With HSE06, we obtain for the (010) surface of GaTaO4 in Pbcn (17.4 Å film) a CBM depth below vacuum of 3.38 eV.
Calculations on the (010) surface of Sc5AlN6 in Cmmm (6.6 Å film) with vdW-DF3-opt2 yield a CBM depth below vacuum of 2.98 eV.
With HSE06, we obtain for the (001) surface of SrPO3F in P21/c (3.4 Å film) a CBM depth below vacuum of 1.46 eV.
With HSE06, we obtain for a nanosheet of Hf2Sn2PtSe10 (hafnium tin platinum selenide) a CBM depth below vacuum of 4.75 eV.
With HSE12, we obtain for the (11-20) surface of MgCdTe2 in R3m (6.9 Å film) a CBM depth below vacuum of 3.16 eV.
Calculations on the (10-10) surface of Cd6Se5Te in P31m (6.5 Å film) with HSE06 yield a CBM depth below vacuum of 3.67 eV.
Calculations on the (100) surface of CsPb2Cl5 in Immm (8.7 Å film) with PBEsol yield a CBM depth below vacuum of 2.99 eV.
Calculations on a nanosheet of Cl1 Li1 O2 in P42/ncm (3L) with LDA yield a CBM depth below vacuum of 2.37 eV.